Calculated properties

m-HfO₂, vanadium on the Hf site, ground-state configuration in each charge state by r2SCAN (remark: not checked against measurements) => lowest principal value of the elastic dipole (positive if it expands the crystal) (charge +1, Fermi level at the valence band top) -13.7 eV, middle principal value of the elastic dipole (positive if it expands the crystal) (charge +1, Fermi level at the valence band top) -8.7 eV, highest principal value of the elastic dipole (positive if it expands the crystal) (charge +1, Fermi level at the valence band top) -2.2 eV
beta-Si₃N₄, P on the N site, ground-state configuration in each charge state by r2SCAN (remark: not checked against measurements) => lowest principal value of the elastic dipole (positive if it expands the crystal) (charge 0) 5.7 eV, middle principal value of the elastic dipole (positive if it expands the crystal) (charge 0) 20.4 eV, highest principal value of the elastic dipole (positive if it expands the crystal) (charge 0) 27.9 eV
wurtzite GaN in P6₃mc, hexagonal, Ta on the Ga site, ground-state configuration in each charge state by r2SCAN (remark: not checked against measurements) => lowest principal value of the elastic dipole (positive if it expands the crystal) (charge +2, Fermi level at the valence band top) 2.7 eV, middle principal value of the elastic dipole (positive if it expands the crystal) (charge +2, Fermi level at the valence band top) 11.7 eV, highest principal value of the elastic dipole (positive if it expands the crystal) (charge +2, Fermi level at the valence band top) 11.7 eV
InGaZnO4 in P2/m, Li on Zn's site next to W on In's site, with its cations ordered, in its lowest form at each charge by r2SCAN (remark: the supercell may bias an open shell's anisotropy; not checked against measurements) => lowest principal value of the elastic dipole (positive if it expands the crystal) (charge +1, Fermi level at the valence band top) -7.5 eV, middle principal value of the elastic dipole (positive if it expands the crystal) (charge +1, Fermi level at the valence band top) -3.8 eV, highest principal value of the elastic dipole (positive if it expands the crystal) (charge +1, Fermi level at the valence band top) 0.6 eV
sapphire (Al₂O₃), Sb on the Al site, ground-state configuration in each charge state by r2SCAN (remark: the supercell may bias an open shell's anisotropy; not checked against measurements) => lowest principal value of the elastic dipole (positive if it expands the crystal) (charge -1, Fermi level at the valence band top) 16.1 eV, middle principal value of the elastic dipole (positive if it expands the crystal) (charge -1, Fermi level at the valence band top) 36.6 eV, highest principal value of the elastic dipole (positive if it expands the crystal) (charge -1, Fermi level at the valence band top) 36.6 eV
4H-SiC in P63mc, Ru on Si's site, in its lowest form at each charge by DD-r²SCAN (remark: not checked against measurements) => lowest principal value of the elastic dipole (positive if it expands the crystal) (charge +1, Fermi level at the valence band top) 3.6 eV, middle principal value of the elastic dipole (positive if it expands the crystal) (charge +1, Fermi level at the valence band top) 7.3 eV, highest principal value of the elastic dipole (positive if it expands the crystal) (charge +1, Fermi level at the valence band top) 8.7 eV
cubic Y₂O₃, interstitial O, ground-state configuration in each charge state by r2SCAN (remark: the supercell may bias an open shell's anisotropy; not checked against measurements) => lowest principal value of the elastic dipole (positive if it expands the crystal) (charge +1, Fermi level at the valence band top) 3.6 eV, middle principal value of the elastic dipole (positive if it expands the crystal) (charge +1, Fermi level at the valence band top) 7.7 eV, highest principal value of the elastic dipole (positive if it expands the crystal) (charge +1, Fermi level at the valence band top) 12.7 eV
bromellite (BeO), vacancy on the O sublattice, ground-state configuration in each charge state by HSE06 (remark: not checked against measurements) => lowest principal value of the elastic dipole (positive if it expands the crystal) (charge 0) -3.0 eV, middle principal value of the elastic dipole (positive if it expands the crystal) (charge 0) -2.6 eV, highest principal value of the elastic dipole (positive if it expands the crystal) (charge 0) -2.6 eV